{"compound": "Al4SiCN4", "space_group": "R3m", "system": "(10-11) surface", "method": "r2SCAN meta-GGA", "remark": "may be polar", "surface energy σ [J m-2]": 2.91}
{"compound": "Al3Fe10Pd17", "space_group": "No. 35", "method": "r2SCAN meta-GGA", "shear modulus [GPa]": 41, "Young's modulus E [GPa]": 113}
{"compound": "Bi3S6Sc", "space_group": "No. 206", "method": "r²SCAN+rVV10", "volume [Å^3/atom]": 25.9}
{"compound": "KTi9Nb3Al2Sn2Bi2", "space_group": "C2/m", "method": "r2SCAN meta-GGA", "remark": "the magnetic order is undecided", "maximum local magnetic moment [μB]": 0.91, "volume magnetization μ0M [T]": 0.00, "magnitude of the spin polarisation P at the Fermi energy [%]": 0.00, "min(E_non-FM) − EFM [meV per magnetic atom]": -3}
{"compound": "Mg2Te3Zn", "space_group": "No. 12", "method": "r²SCAN+rVV10", "magnetic moment per atom [μB/atom]": 0.00}
{"compound": "Rh6TaZn5", "space_group": "No. 65", "method": "r2SCAN meta-GGA", "volume [Å^3/atom]": 13.7}
{"compound": "HfN2Y", "space_group": "No. 166", "system": "neutral N-site vacancy", "method": "r2SCAN meta-GGA", "net magnetic moment of the vacancy supercell relative to the pristine supercell [μB]": 0.00}
{"compound": "Mn3Fe2", "space_group": "R-3m", "method": "r2SCAN meta-GGA", "volume [Å^3/atom]": 13.5}